Simulation summary

compound	space group	system	theory	remark	result
SrCuSeF	P4/nmm, No. 129	-	r²SCAN+D3(BJ)	-	reciprocal of the direction-averaged inverse hole effective mass 0.762 m_0
Mn6NiBi2	P-62m, No. 189	ε_biax = -3% in the (10-10) plane, all other strains zero	GGA-PBEsol	doubtful	spin polarisation in the vicinity of the Fermi level 22.04 %
Rb2CuNiCl6	P-3m1, No. 164	biaxial ε∥ = -1%, (0001) plane	GGA-PBEsol	-	net magnetic moment μ 0.20 μB per atom
ZrHgS2	R-3m, No. 166	-	GGA-PBEsol	-	cell volume per atom 23.5 Å^3/atom